First-principles data

When ScLuO3 in P3m1 (+1.6% biaxial strain in the (0001) plane) is calculated with HSE06 hybrid DFT, the calculated band gap is 5.4 eV.
When VNb2TaO8 in P2/m (-1.5% biaxial strain in the (100) plane) is calculated with r2SCAN meta-GGA, the calculated band gap is 0.0 eV.
We ran r2SCAN meta-GGA on GaInO3 in R3c (+3% biaxial strain in the (0001) plane) and found that its calculated band gap is 1.6 eV. Measurements on unstrained GaInO3 (β-Ga2O3 type, C2/m) find a band gap of 3.3 eV (approximate).
We ran HSE06 hybrid DFT on Al2PSb in P3m1 and found that its calculated band gap is 0.9 eV.
When Ga3AlP4 in Amm2 (+1.5% biaxial strain in the (001) plane, other dimensions held) is calculated with GLLB-SC, the calculated band gap is 2.5 eV.
We ran PBE0@PBE on HfSi5N8 in I-4 (+0.8% uniaxial strain along [001]) and found that its calculated band gap is 5.5 eV.
When Sc5NiN6 in P-3m1 is calculated with DFT (PBE), the calculated band gap is 0.0 eV.
We ran optB88-vdW on In3GaSe3S in P3m1 and found that its calculated band gap is 0.5 eV.
When SbTaBr8 in P2/m is calculated with HSE06@PBE, the calculated band gap is 1.2 eV.
When Ga2PSb in R3m (-3.6% biaxial strain in the (11-20) plane) is calculated with DFT (PBE), the calculated band gap is 0.0 eV.
We ran DFT (PBEsol) on Au4NCl in I-4m2 (at 8 GPa) and found that its calculated band gap is 0.0 eV.
We ran DFT (PBEsol) on ScCo4Al8 in I4/mmm (+0.8% biaxial strain in the (110) plane) and found that its calculated band gap is 0.0 eV.
When CrIn2O4 in Fd-3m is calculated with DFT-LDA (remark: not the ground state), the calculated band gap is 0.0 eV.
When BiAlO3 in R3m (+3% biaxial strain in the (0001) plane) is calculated with r2SCAN meta-GGA, the calculated band gap is 3.1 eV.
When Au3CdSn in P3m1 (+1.2% shear strain between [11-20] and [0001]) is calculated with AM05, the calculated band gap is 0.0 eV.
When Ta3NbV2N6 in P321 (+0.8% biaxial strain in the (0001) plane) is calculated with DFT (PBE), the calculated band gap is 0.0 eV.